Computed values

A (001)-oriented surface of cubic lead niobium fluoride PbNbF6 (space group Fm-3m, #225) (8.8-Å-thick slab) was studied in r2SCAN, where its specific surface energy equals 0.11 J/m².
A (100)-oriented surface of tetragonal strontium copper platinum germanide SrCuPtGe2 (space group I-4m2, #119) (10.7-Å-thick slab) was studied in HSE06, where its work function Φ equals 3.78 eV.
As on the Sn site (6-fold site) in monoclinic Sn3F8 (tritin octafluoride) (space group P21/c, #14) (1/12 substitution) was studied in r2SCAN+rVV10, where its a-axis length equals 5.032 Å, its cell parameter along the b axis equals 5.257 Å, its lattice constant c equals 13.30 Å, its avg. dopant–NN distance (6 neighbors) equals 2.131 Å and its change in average atomic volume equals 0.065 %.
The (110) surface of MnCo3Ga4 (space group P4/mmm) (3.9 Å film) was studied in HSEsol (remark: doubtful: it includes the strain energy of another functional's geometry), where its specific surface energy equals 1.10 J/m².
Mn8Co4SiGe3 (space group P-43m) was studied in PBEsol+DMFT, where its max. long-lived d moment (PM state) equals 3.390 μB and its largest unscreened (instantaneous) d-shell local moment equals 3.578 μB.
A neutral Cu vacancy in tetragonal yttrium manganese copper carbide Y2MnCuC (space group P4/mmm, #123) (30-atom supercell, elemental reference states) was studied in r2SCAN+rVV10 (remark: not the ground state), where its E_f equals 1.05 eV.
A neutral In vacancy (site 4 of 5) in tetragonal In-Sn-Bi compound In12SnBi3 (space group P4/mmm, #123) (32-atom supercell, elemental reference states) was studied in r2SCAN (remark: doubtful: it relaxed to a cell whose proportions differ from the given one's by over 8%), where its E_f equals 0.20 eV.
Within PBEsol, monoclinic Hf5TiCN5 (space group Pm, #6) is found to have a density of states within about 0.4 eV of the Fermi energy of 0.305 states/eV per atom.
Within r2SCAN, Cd4Sn3GeAs8 (space group I-4m2) is found to have a mean atomic volume of 27.6 Å3/atom.
A neutral Br vacancy (site 1 of 2) in rhombohedral sodium yttrium thallium bromide Na2YTlBr6 (space group R3, #146) (supercell of 40 atoms) was studied in LDA, where its net μ_spin per cell equals 1 μB and its maximum atom-resolved spin moment equals 0.444 μB.
Within SevenNet-l3i5+D3(BJ) (machine-learned potential), Pb on the Ag site (3-fold site) in cubic Ag4TeO4S (space group P213, #198) (1/16 substitution) is found to have a ΔE_sub of -0.98 eV.
Within r2SCAN, orthorhombic scandium indium aluminum nitride Sc2InAlN4 (space group Pmm2, #25) is found to have a formation energy from the elements of -1.33 eV/atom.
Within PBEsol, a neutral Ge interstitial in hexagonal Rh2Zn4GeSi (space group P-6m2, #187) (supercell of 32 atoms) (remark: doubtful: the average over energy may be far from the value at the Fermi level itself, and can even change the other way) is found to have a density of states within about 0.4 eV of the Fermi energy of 0.251 states/eV per atom.
rhombohedral cesium potassium actinium chloride Cs3KAc4Cl16 (space group R-3m, #166) was studied in r2SCAN, where its conduction-band effective mass equals 1.04 m_e.
tetragonal Rh-Au-In compound RhAuIn4 (space group P4/mmm, #123) was studied in PBEsol, where its bulk modulus K equals 92 GPa.
Within r2SCAN, Li on the Cu site in tetragonal Ni-Cu-Al compound NiCu2Al3 (space group P4/mmm, #123) (1/8 substitution) is found to have an a-axis length of 2.934 Å, a lattice constant c of 8.732 Å, an avg. dopant–NN distance (8 neighbors) of 2.575 Å and a change in average atomic volume of 0.481 %.
Within mBEEF, a (110)-oriented surface of tetragonal scandium gallium telluride Sc5GaTe4 (space group I4/m, #87) (12.9-Å-thick slab) is found to have a theoretical energy band gap of 0.00 eV.
tetragonal Ti-Nb-W-Cu compound Ti4Nb3WCu4 (space group I4mm, #107) was studied in PBEsol, where its density of states within about 0.4 eV of the Fermi energy equals 0.808 states/eV per atom, its arithmetic mean of the Voigt and Reuss shear moduli equals 59.80 GPa, its polycrystalline Young's modulus (Hill) equals 159.8 GPa, its mixing energy relative to TiWCu and TiNbCu in the P4/nmm structure equals 0.898 meV/atom, its Poisson's ratio (Voigt–Reuss–Hill average) equals 0.336 and its longitudinal wave speed cL in a polycrystal equals 5.355 km/s.
A (0001)-oriented surface of hexagonal Zr-Cu compound ZrCu3 (space group P63/mmc, #194) (10.4-Å-thick slab) was studied in r2SCAN, where its mean nearest-neighbour distance equals 2.574 Å, its vertical distance between the film's topmost and bottommost nuclei equals 8.306 Å and its minimum interatomic distance equals 2.500 Å.
Within HSE06, a neutral Ca-on-Pd antisite (site 1 of 3) in Ca2Pd4Ga3Sb (space group P-4m2) (30-atom cell) is found to have a density of states within about 0.4 eV of the Fermi energy of 0.349 states/eV per atom.
Within PBEsol, Sc on the Hf site in tetragonal Hf-Ga-Al compound Hf2Ga2Al (space group P4/mbm, #127) (1/16 substitution) is found to have a ΔE_sub of -0.48 eV.
Within TASK, orthorhombic scandium nickel aluminum oxide ScNiAlO4 (space group Imma, #74) (remark: not the ground state) is found to have a maximum atom-resolved spin moment of 1.668 μB.
Within WC, a (100)-oriented surface of orthorhombic RhGeO4 (space group Cmmm, #65) (12.6-Å-thick slab) (remark: doubtful: it includes the strain energy of another functional's geometry) is found to have a specific surface energy of 0.97 J/m².
Measurements on bulk SnSe (orthorhombic, Pnma) find a band gap of 0.9 eV. Within HSE06, a (110)-oriented surface of tetragonal SnSe (tin selenide) (space group I4/m, #87) (12.1-Å-thick slab) is found to have a theoretical energy band gap of 1.82 eV.